DFT results

formula & case & method & remark & Ga 1s BE shift (initial state only) vs. mean Ga BE of the defect-free film [eV] & initial-state chemical shift of the Ga 1s XPS binding energy from the same atom's defect-free value [eV] \\
\hline
amorphous Ga-Zn oxide (Ga:Zn = 5:1) & Ga atom (bonded to 4 O; 2.84 Å from the defect) at an O vacancy (charge +2; the missing O was bonded to 3 Ga and 1 Zn; nearest metals Ga at 1.9 Å, Ga at 2.3 Å, Zn at 2.5 Å, Ga at 2.8 Å and Ga at 3.0 Å) & r²SCAN & not checked against measurements; a learned potential made the glass; includes a lasting rearrangement of the glass; without the cell's charged background, about 0.2 eV higher per unit of positive charge; with the core hole its sign may differ & 0.16 & 0.24 \\
amorphous 2:3:1 indium-gallium-zinc oxide & Ga atom (bonded to 4 O; 2.87 Å from the defect) at interstitial H (charge -1; as a hydroxyl; nearest metals Zn at 2.4 Å, Zn at 2.5 Å, In at 2.6 Å, Ga at 2.9 Å and Ga at 3.3 Å) & r²SCAN & not checked against measurements; a learned potential made the glass; metals trap two of the electrons, and in HSE06 such forms are almost never as stable as charge +1; includes a lasting rearrangement of the glass; without the cell's charged background, about 0.2 eV higher per unit of positive charge; with the core hole its sign may differ & 0.11 & 0.07 \\
glassy Ga$_2$O$_3$ & Ga atom (bonded to 4 O; 3.55 Å from the defect) at an O vacancy holding two H (charge +2; as one H on metal and a hydroxyl; the missing O was bonded to 3 Ga; nearest metals Ga at 1.7 Å, Ga at 2.1 Å, Ga at 2.9 Å, Ga at 3.3 Å and Ga at 3.4 Å) & r²SCAN & not checked against measurements; a learned potential made the glass; without the cell's charged background, about 0.2 eV higher per unit of positive charge; with the core hole its sign may differ & 0.47 & 0.06 \\
amorphous 1:4:1 indium-gallium-zinc oxide & Ga atom (bonded to 4 O; 3.99 Å from the defect) at an O vacancy (charge +2; the missing O was bonded to 2 Ga and 1 Zn; nearest metals Ga at 2.1 Å, Ga at 2.4 Å, Ga at 2.8 Å, Ga at 3.0 Å and Zn at 3.2 Å) & r²SCAN & not checked against measurements; a learned potential made the glass; without the cell's charged background, about 0.2 eV higher per unit of positive charge; with the core hole its sign may differ & 0.23 & -0.21 \\